First-principles data

formula, space group, system, functional, remark, defect formation enthalpy ΔHf [eV]
Zn3SSe2, P3m1, "neutral S vacancy, 24-atom cell, from the pure elements", revPBE+D3(BJ), doubtful: it includes the strain energy of another functional's geometry, 4.24
hexagonal Cu3 Sn1, P6_3/mmc, "Cu_Sn^{0} defect, 24-atom simulation cell, Cu-rich chemical potentials", r2SCAN, -, 0.45
ScTaB4, Pmmm, "neutral Sc-on-Ta antisite, 24-atom cell, from the pure elements", PBEsol, -, -0.13
HInO2, Pmn21, "neutral O vacancy (site 2 of 2), 32-atom cell, from the pure elements", vdW-DF2, doubtful: it includes the strain energy of another functional's geometry, 4.01
trigonal C1 Ge2 Si1, P3m1, "Ge_Si^{0} defect (next to 4 C), 32-atom cell, chemical potentials of the pure elements", PBEsol, -, 0.60
hexagonal Bi3 Na1, P6_3/mmc, "Va_Bi^{0} defect, 24-atom simulation cell, Bi-rich chemical potentials", PBEsol, -, 0.44
hexagonal Mo1 S2 Se2 W1, P-6m2, "Se_S^{0} defect, 24-atom cell, chemical potentials of the pure elements", LDA, doubtful: it includes the strain energy of another functional's geometry, 0.56
CuGaSSe, I212121, "neutral Se interstitial, 32-atom cell, from the pure elements", MACE-MPA-0 (machine-learned potential), -, 2.41
tetragonal Ba1 F1 P1 Zn1, P4/nmm, "Li_i^{0} defect, 32-atom cell, chemical potentials of the pure elements", PBE, doubtful, 0.10
rhombohedral B2 N1 P1, R3m, "B_P^{0} defect, 52-atom cell, chemical potentials of the pure elements", PBEsol, -, 0.51
chalcopyrite CuGaTe2, I-42d, "Li_i^{0} defect, 32-atom cell, chemical potentials of the pure elements", PBE, -, -0.23
HfCo2, Fd-3m, "neutral N interstitial, 24-atom cell, Hf-rich", PET-OMat-S (machine-learned potential), -, -0.03
HfTi5N6, C2/m, "neutral Ti vacancy (site 2 of 3), 24-atom cell, from the pure elements", PET-OMat-S (machine-learned potential), -, 3.44
tetragonal Fe1 S1, P4/nmm, "Va_S^{0} defect, 32-atom simulation cell, Fe-rich chemical potentials", vdW-DF-cx, doubtful: it includes the strain energy of another functional's geometry, 3.17
Ge5SiN8, F-43m, "neutral O interstitial, 28-atom cell, from the pure elements", PBE, -, 1.34
orthorhombic O6 Pb2 Sn1 Ti1, Pmm2, "Va_O^{0} defect (site 4 of 5), 30-atom cell, chemical potentials of the pure elements", MACE-MPA-0 (machine-learned potential), -, 3.15